{"formula": "HfZrTa4", "sg": "F-43m", "case": "Na substituting for Hf, 1 in 4", "xc": "PBEsol", "electronic DOS in a window of about ±0.4 eV centered on the Fermi energy [states/eV per atom]": 1.342}
{"formula": "Zr3Ti3NbN7", "sg": "Cm, no. 8", "case": "C dopant on a N site (site 1 of 7), site fraction 1/21", "xc": "r2SCAN+rVV10", "electronic DOS in a window of about ±0.4 eV centered on the Fermi energy [states/eV per atom]": 0.375}
{"formula": "Ni4Cu3Zn", "sg": "I4/mmm, no. 139", "case": "Al dopant on a Zn site, site fraction 1/4", "xc": "HSEsol", "electronic DOS in a window of about ±0.4 eV centered on the Fermi energy [states/eV per atom]": 0.324}
{"formula": "ScRu4Sn3", "sg": "I4/mmm", "case": "Al substituting for Sn (site 2 of 2), 1 in 12", "xc": "HSE06", "electronic DOS in a window of about ±0.4 eV centered on the Fermi energy [states/eV per atom]": 0.203}
{"formula": "Hf2TiGe2", "sg": "P4/mbm, no. 127", "case": "neutral C interstitial, simulation box of 30 atoms", "xc": "r2SCAN+SOC", "electronic DOS in a window of about ±0.4 eV centered on the Fermi energy [states/eV per atom]": 0.583}
{"formula": "beta-CeZnPO", "case": "N dopant on an O site, site fraction 1/8", "xc": "PBEsol", "electronic DOS in a window of about ±0.4 eV centered on the Fermi energy [states/eV per atom]": 1.574, "near-EF spin polarization [%]": 68.08, "cell spin magnetic moment [μB]": 6.997, "highest spin moment of any atom [μB]": 0.712}
{"formula": "Ti2Cr2AlC3 MAX phase", "xc": "PBEsol", "electronic DOS in a window of about ±0.4 eV centered on the Fermi energy [states/eV per atom]": 0.556, "near-EF spin polarization [%]": 18.53, "Hill shear modulus [GPa]": 139.4, "Young's modulus E in the Hill approximation [GPa]": 331.7, "second-order elastic constant C11 [GPa]": 369.8, "second-order elastic constant C12 [GPa]": 64.60}
{"formula": "Y5C", "sg": "R-3m", "case": "P substituting for C, 1 in 4", "xc": "HSE06", "electronic DOS in a window of about ±0.4 eV centered on the Fermi energy [states/eV per atom]": 1.001}
{"formula": "Zr3Ni4Ge2Si2", "sg": "Immm, no. 71", "xc": "GAM", "electronic DOS in a window of about ±0.4 eV centered on the Fermi energy [states/eV per atom]": 0.445}
{"formula": "ScCoBN", "sg": "P4/nmm, no. 129", "xc": "HISS", "electronic DOS in a window of about ±0.4 eV centered on the Fermi energy [states/eV per atom]": 0.116}
{"formula": "PbOsO3", "sg": "I4_1/amd, no. 141", "case": "neutral Os vacancy, simulation box of 40 atoms", "xc": "PBEsol", "electronic DOS in a window of about ±0.4 eV centered on the Fermi energy [states/eV per atom]": 0.583}
{"formula": "Co5Al6", "sg": "C2/m, no. 12", "case": "Sn dopant on an Al site (12-fold site), site fraction 1/18", "xc": "HISS", "electronic DOS in a window of about ±0.4 eV centered on the Fermi energy [states/eV per atom]": 0.229}